When BaCr2Bi2O in P4/mmm is calculated with DFT (PBEsol), the cell volume per atom is 22.5 Å³ per atom.
We ran BLYP on MoNbO₄ in I-4m2 and found that its calculated energy gap is 0.00 eV.
We ran DFT (PBEsol) on stannite Cu₂GeSe₄Zn (-1.5% biaxial strain in the (001) plane) and found that its energy relative to the unstrained structure is 2.499 meV atom⁻¹ and its mean in-plane stress (negative in compression) is -1.217 GPa.
When SeTe₂Zn₃ in P3m1 is calculated with mBJ, the calculated energy gap is 1.98 eV.
When CuZr in Pm-3m is calculated with DFT (PBE), the mean density of states in a window of roughly ±0.2 eV centred on EF is 1.418 states/eV per atom and the avg. Fermi velocity vF is 2.830 10⁵ m/s.
We ran r2SCAN+D3(BJ)-ATM on ClCuSbSc in R3m (remark: doubtful) and found that its mean density of states in a window of roughly ±0.2 eV centred on EF is 0.259 states/eV per atom.
When SnFeGe in Ima2 (spins alternating (100) planes) is calculated with DFT (PBEsol), the net magnetization is 0.00 μ_B/atom.
When Co₂Zr in Fd-3m (on the lattice of ZrW2) is calculated with DFT (PBEsol), the nearest-neighbor distance averaged over all atoms is 2.835 Å and the mean Co-site bond distance (CN = 6) is 2.681 Å.